In3AlP2As2 (Cm), +4.5% biaxial strain in the (100) plane
functional: DFT (LDA)
average volume per atom: 26.4 Å3/atom